DFT results

## BN in #216, slip by 1/2[1-10] on the (111) plane, shuffle set, normal strain of +3% (positive = tensile), energies as enthalpies at that constant normal stress
DFT (r2SCAN) results
remark: not checked against measurements; the crystal is soft or unstable, so it depends on the cell's height
γ_us (normal relaxation only): 6402 mJ/m²
normalized displacement at the GSFE curve maximum, with atoms relaxed only normal to the fault plane: 0.5
theoretical shear strength from the maximum slope of the γ-surface slip path, with relaxation only perpendicular to the slip plane: 83.39 GPa

## a-InGaZnO (In:Ga:Zn = 1:2:1), O atom (bonded to 3 Ga; 2.80 Å from the defect) at interstitial H (charge -1; as a hydroxyl; nearest metals Ga at 2.5 Å, Ga at 2.6 Å, Ga at 2.6 Å, In at 2.7 Å and Ga at 3.4 Å)
DFT (r2SCAN) results
remark: not checked against measurements; a learned potential made the glass; metals trap two of the electrons, and in HSE06 such forms are almost never as stable as charge +1; includes a lasting rearrangement of the glass; without the cell's charged background, about 0.2 eV higher per unit of positive charge; with the core hole its sign may differ
initial-state O 1s core-level shift (CLS) from the mean O binding energy in the defect-free film: 0.37 eV
initial-state O 1s core-level binding energy shift relative to the same atom in the defect-free structure: 0.17 eV

## amorphous In-Zn oxide (In:Zn = 1:2), O atom (bonded to 1 In and 3 Zn; 3.52 Å from the defect) at interstitial H (charge -1; as a hydroxyl; nearest metals Zn at 2.5 Å, Zn at 2.5 Å, Zn at 2.7 Å, In at 2.9 Å and Zn at 3.1 Å)
LAK on r2SCAN geometries results
remark: such values missed their lab check; a learned potential made the glass; it may ionize in a larger cell; metals trap two of the electrons, and in HSE06 such forms are almost never as stable as charge +1; includes a lasting rearrangement of the glass
¹⁷O QCC (C_Q): -1.18 MHz

## amorphous ternary oxide containing gallium and zinc in a mole ratio of 2 to 1, O vacancy (charge +1; the missing O was bonded to 2 Ga and 2 Zn; nearest metals Ga at 2.2 Å, Ga at 2.3 Å, Zn at 2.4 Å, Zn at 2.6 Å and Ga at 3.5 Å)
LAK on r2SCAN geometries results
remark: not checked against measurements; a learned potential made the glass; this form is never the stable one in HSE06
standard deviation of the complete electron paramagnetic resonance line shape from hyperfine coupling to indium, gallium and hydrogen nuclei: 90.0 mT
square root of the second central moment of the full EPR spectrum due to In, Ga and H hyperfine interactions without the nucleus contributing most: 2.5 mT
fractional spin participation ratio in a supercell of approximately 170 atoms: 0.034